Simulation summary

* amorphous SiO2 with 4.1 OH/nm², band of the O-H stretch of weakly hydrogen-bonded OH bonded to Si (one mode per cell) at the reacting site after the step O-H* + O-MoOCl3* → (O)2MoOCl2* + HCl (earlier: MoOCl4 binds at O-H and loses Cl as HCl), 1.5 nm² supercell: rev-vdW-DF2 (remark: not checked against measurements; one small patch, and a learned potential made the glass; the product may have lower forms) infrared intensity per cell for polarization perpendicular to the surface 4.0 km/mol